Computed values

DFT-r2SCAN run on carbon interstitial (C_i) in the vicinity of the SiO₂–4H-SiC(11̄00) interface, 0.6 Å into the amorphous SiO2 from interface 2, bonded to 1 O + 1 Si at charge +2, bonded to 3 Si at charge -2 (remark: one site in one model; includes a wider rearrangement of the stack; the same calculation in HSE06 missed its lab check) finished: Hubbard U of the defect level, U_eff, with q = 0 as the middle charge state = 2.01 eV
HISS run on extra O atom at an interstitial site near the amorphous Al₂O₃/amorphous InGa₃Zn₂O₈ interface, 0.8 Å into the amorphous InGa3Zn2O8 from interface 1, bonded to 1 O + 1 Zn at charge +1, bonded to 1 Al + 1 Ga + 1 Zn at charge -2 (remark: one site in one model; includes a wider rearrangement of the stack; the defect moves or rebonds away from this site; not converged with the cell's size; its depth differs with its charge; the same calculation in HSE06 missed its lab check) finished: Hubbard U of the defect level, U_eff, with q = -1 as the middle charge state = -1.08 eV
TASK run on near-interface oxygen interstitial in a-Al₂O₃/bixbyite-In₂O₃(001), 2.7 Å into the amorphous Al2O3 from interface 2, bonded to 1 Al + 1 In + 1 O at charge +2, bonded to 2 Al + 2 In at charge -2 (remark: one site in one model; the defect moves or rebonds away from this site; not converged with the cell's size; its depth differs with its charge; the same calculation in HSE06 missed its lab check) finished: Hubbard U of the defect level, U_eff, with q = 0 as the middle charge state = 1.16 eV
DFT-HSE06 run on O vacancy close to the In₀.₅Ga₀.₅As(110)/Al₂O₃ interface, 2.5 Å into the amorphous Al2O3 from interface 2, the lower (110) face of In0.5Ga0.5As against Al2O3, at a site bonded to 3 Al (remark: one site in one model; includes a wider rearrangement of the stack; not converged with the cell's size; a lower structure may be missing; this method missed its lab check) finished: Hubbard U of the defect level, U_eff, with q = +1 as the middle charge state = -1.55 eV
DFT-HSE06 run on substitutional N on an O site near the amorphous HfO₂/amorphous InGa₃Zn₂O₈ interface, 0.1 Å into the amorphous InGa3Zn2O8 from interface 1, at a site bonded to 2 Hf + 1 In (remark: one site in one model; includes a wider rearrangement of the stack; not converged with the cell's size; this method missed its lab check) finished: Hubbard U of the defect level, U_eff, with q = +4 as the middle charge state = 0.51 eV, Hubbard U of the defect level, U_eff, with q = +3 as the middle charge state = 0.46 eV
DFT-HSE06 run on extra O atom at an interstitial site near the amorphous HfO₂/amorphous SiO₂ interface, 1.0 Å into the amorphous HfO2 from interface 2, bonded to 2 Hf + 1 O at charge +2, bonded to 2 Hf + 1 Si at charge -2 (remark: one site in one model; the defect moves or rebonds away from this site; not converged with the cell's size; this method missed its lab check) finished: Hubbard U of the defect level, U_eff, with q = -1 as the middle charge state = -0.73 eV
DFT-HSE06 run on substitutional W on an Ga site near the amorphous Al₂O₃/amorphous InGaZnO₄ interface, 0.6 Å into the amorphous InGaZnO4 from interface 2, at a site bonded to 5 O (remark: one site in one model; not converged with the cell's size; an unsure charge correction) finished: Hubbard U of the defect level, U_eff, with q = +2 as the middle charge state = 0.31 eV, Hubbard U of the defect level, U_eff, with q = +1 as the middle charge state = 0.00 eV